* MoHfGaAlO$_{8}$ in Cm, +2.4% biaxial strain in (010), no Poisson relaxation: vdW-DF-C09 strain energy 16.01 meV atom⁻¹, mean biaxial stress (tension positive) 8.033 GPa
* Sb$_{2}$S$_{3}$ in R-3m, under biaxial strain of -0.75% in the (0001) plane: LDA strain energy 0.903 meV atom⁻¹, mean biaxial stress (tension positive) -0.850 GPa
* ordered Cd$_{0.375}$Zn$_{0.625}$S$_{0.625}$Se$_{0.375}$ in Cm, uniaxial strain ε = -0.8% along [010]: Stillinger-Weber (force field) strain energy 0.417 meV atom⁻¹, uniaxial normal stress (compression negative) -0.726 GPa
* WMoSi4 in P2, -3% biaxial strain in the (001) plane: HSE06 (remark: doubtful: it includes the strain energy of another functional's geometry) strain energy 40.40 meV atom⁻¹